{"compound": "near-interface V_O–N complex for a-Al2O3 on ZnO(11-20)", "system": "in the ZnO, 0.5 Å away from interface 1", "method": "HISS", "remark": "one site in one model; a metastable level in HSE06; includes a wider rearrangement of the stack; the same calculation in HSE06 missed its lab check", "Et − Ev (+3/+2), ZnO [eV]": 2.35}